{"formula": "Hf3SnO8 (hafnium tin oxide)", "sg": "P2, monoclinic", "case": "bismuth-on-hafnium substitution (BiHf) (site 1 of 3), 1 of 6 replaced", "xc": "r2SCAN meta-GGA", "theoretical width of the largest electronic gap close to E_F [eV]": 2.407, "theoretical energy gap between occupied and unoccupied states [eV]": 0.124}
{"formula": "SrGaNbO5 (strontium gallium niobium oxide)", "sg": "C2/c, monoclinic", "xc": "r2SCAN meta-GGA", "E_f [eV atom⁻¹]": -2.89}
{"formula": "Ta2W2Mo3P7 (tantalum tungsten molybdenum phosphide)", "sg": "P3m1, trigonal", "case": "iron-on-tungsten substitution (FeW) (site 1 of 2), 1 of 8 replaced", "xc": "HISS", "average DOS within approximately ±0.4 eV of the Fermi level [states/eV per atom]": 0.249, "spin polarization around the Fermi energy [%]": -1.03, "total magnetization of the cell [μ_B]": 3.13, "largest atomic spin magnetic moment [μ_B]": 2.976}
{"formula": "Ta2CN", "sg": "P-6m2, hexagonal", "case": "neutral vacancy on the nitrogen sublattice (VN), 36-atom supercell", "xc": "r2SCAN meta-GGA", "average DOS within approximately ±0.4 eV of the Fermi level [states/eV per atom]": 0.480}
{"formula": "MgY2Te4", "sg": "C2/m", "case": "(001) surface, 13.1 Å film", "xc": "BEEF-vdW", "theoretical E_g [eV]": 0.18}
{"formula": "Pd3In2As (palladium indium arsenide)", "sg": "Cmc2_1, orthorhombic", "case": "(1 0 0) slab, 17.4-Å-thick slab", "xc": "GGA-PBEsol", "remark": "doubtful: the cells may differ in a second way, such as a distortion that only some of them made, so their differences needn't come from the stated change", "average DOS within approximately ±0.2 eV of the Fermi level [states/eV per atom]": 0.423}
{"formula": "Ba2Ag2Se3 (barium silver selenide)", "sg": "P-1, triclinic", "case": "neutral vacancy on the selenium sublattice (VSe) (3-fold site), 28-atom supercell, elemental reference states", "xc": "r2SCAN-L", "remark": "doubtful: it includes the strain energy of another functional's geometry", "energy of formation [eV]": 3.05}
{"formula": "NaPSe3", "sg": "C2/m", "case": "(010) surface, 15.3 Å film", "xc": "GAM", "ionization energy [eV]": 4.35}
{"formula": "Co-Ni-Al compound Co2NiAl", "sg": "R3m, rhombohedral", "xc": "MEAM (force field)", "mean atomic volume [Å^3/atom]": 12.0}
{"formula": "TlHSnF6", "sg": "P1, triclinic", "case": "indium-on-tin substitution (InSn), 1 of 4 replaced", "xc": "r2SCAN meta-GGA", "theoretical width of the largest electronic gap close to E_F [eV]": 3.101, "theoretical energy gap between occupied and unoccupied states [eV]": 0.622}
{"formula": "Ru-Co compound Ru2Co3", "case": "thin (001)-oriented layer, ≈13-Å-thick layer, film plane {110} in the underlying cubic frame, outermost Ru exchanged for Ir", "xc": "vdW-DF-C09", "E_vac − E_F [eV]": 4.78}
{"formula": "Ag2GaGeTe4", "sg": "I-4", "case": "Al substituting for Ga, 1 in 4", "xc": "GGA-PBEsol", "ΔE_sub [eV]": -0.28}
{"formula": "La3Co3Sb (lanthanum cobalt antimonide)", "sg": "P6_3/m, hexagonal", "case": "(0001) slab, 8.5-Å-thick slab", "xc": "r2SCAN meta-GGA", "theoretical E_g [eV]": 0.00}
{"formula": "Pd-Au-In compound PdAuIn4", "sg": "P4/mmm, tetragonal", "xc": "GGA-PBEsol", "bulk modulus K [GPa]": 82}
{"formula": "(11-20) Hf4SbAs2P surface", "sg": "P-6m2, hexagonal", "case": "9.4-Å-thick slab", "xc": "r2SCAN meta-GGA", "surface energy per unit area [J/m²]": 1.50}
{"formula": "Ag-Cu-Sn compound AgCu4Sn", "sg": "F-43m, cubic", "case": "antimony-on-tin substitution (SbSn), 1 of 4 replaced", "xc": "PET-OMAD-S (machine-learned potential)", "ΔE_sub [eV]": 0.25}